First-principles data

With MS1, we obtain for Sc<sub>4</sub>P<sub>2</sub>SbAsO<sub>16</sub> (Immm) a median energy of the optical transitions of 9.234 eV.
Calculations on SrCuSF (P4/nmm) with MGGAC yield a median energy of the optical transitions of 7.294 eV.
Calculations on SrPbMgH<sub>6</sub> (P3m1) (+1.2% shear deformation between [0001] and [1-100]) with TM yield a median energy of the optical transitions of 4.478 eV.
With r²SCAN, we obtain for TlCuSe (P6<sub>3</sub>/mmc) a median energy of the optical transitions of 3.249 eV.
With HSE06+BSE, we obtain for delafossite AgAlO<sub>2</sub> (R-3m) (+0.75% strain applied along the [11-20] axis) a median energy of the optical transitions of 5.315 eV.
With r²SCAN+D3(BJ), we obtain for Se (P-1) (P = 1 GPa) a median energy of the optical transitions of 3.782 eV.
Calculations on α-PbO2-type SnO<sub>2</sub> (+2.4% strain applied along the [001] axis) with LAK yield a median energy of the optical transitions of 9.990 eV.
Calculations on Sr<sub>2</sub>HgGe (Fm-3m) with r²SCAN yield a median energy of the optical transitions of 0.653 eV.
Calculations on PbSnO<sub>3</sub> (R3c) with GGA-PBEsol yield a median energy of the optical transitions of 6.142 eV.
Calculations on BaSiO<sub>3</sub> (P2<sub>1</sub>2<sub>1</sub>2<sub>1</sub>) with r²SCAN-L yield a median energy of the optical transitions of 11.19 eV.
With TASK, we obtain for N (Immm) (at 1.5 GPa) a median energy of the optical transitions of 12.54 eV.
With G0W0+BSE, we obtain for Sr2OTe (P4/nmm) a median energy of the optical transitions of 5.713 eV.